AuPd₂InSn₂(11-20) surface (space group P-3m1, #164), 4.6 Å thin film by DFT (r2SCAN) -> surface energy per unit area 0.69 J/m^2
LaBiTe(100) surface (space group Pnma, #62), 16.0 Å thin film by DFT (r2SCAN) -> surface energy per unit area 1.01 J/m^2
BeAg2SnS4 (space group I-4), (100) surface, 5.6 Å film by r2SCAN+D3(BJ) (remark: doubtful: it includes the strain energy of another functional's geometry) -> surface energy per unit area 0.79 J/m^2
La3AuAg3 (space group Imm2), (100) surface, 5.6 Å film by vdW-DF-cx (remark: doubtful: it includes the strain energy of another functional's geometry) -> surface energy per unit area 1.22 J/m^2
AgCu₄Al₃(11-20) surface (space group P3m1, #156), 6.8 Å thin film by EAM (force field) -> surface energy per unit area 1.33 J/m^2
WFe₅Al₄(101) surface (space group P4/mmm, #123), 11.3 Å thin film by BEEF-vdW (remark: doubtful: it includes the strain energy of another functional's geometry) -> surface energy per unit area 2.51 J/m^2
InGa₂N₂As(010) surface (space group Imm2, #44), 3.6 Å thin film by r2SCAN+rVV10 -> surface energy per unit area 0.74 J/m^2
ScZrIrAg(110) surface (space group F-43m, #216), 9.3 Å thin film by SG4 (remark: doubtful: it includes the strain energy of another functional's geometry) -> surface energy per unit area 1.50 J/m^2
K2HOBr (space group P21/m), (010) surface, 6.3 Å film by HISS (remark: doubtful: it includes the strain energy of another functional's geometry) -> surface energy per unit area 0.27 J/m^2
BaAgBi(100) surface (space group P4/nmm, #129), 7.5 Å thin film by DFT (PBEsol) -> surface energy per unit area 0.59 J/m^2
NaLi4NBr2 (space group R-3m), (11-20) surface, 3.8 Å film by DFT (LDA) (remark: doubtful: it includes the strain energy of another functional's geometry) -> surface energy per unit area 0.34 J/m^2
La₃ScZn₄(110) surface (space group P4/mmm, #123), 12.3 Å thin film by DFT (r2SCAN) -> surface energy per unit area 0.86 J/m^2
CaBiO₂I(110) surface (space group Cmcm, #63), 20.9 Å thin film by DFT (PBEsol) -> surface energy per unit area 0.66 J/m^2
YZr₄Ru₅(110) surface (space group P4/mmm, #123), 4.6 Å thin film by DFT (PBEsol) -> surface energy per unit area 2.04 J/m^2
Pb₂PdCl₆(001) surface (space group P2₁/c, #14), 16.1 Å thin film by r2SCAN+rVV10 (remark: doubtful: it includes the strain energy of another functional's geometry) -> surface energy per unit area 0.30 J/m^2
Sr₃Au₄Al₂(010) surface (space group C2/m, #12), 9.1 Å thin film by DFT (r2SCAN) -> surface energy per unit area 0.87 J/m^2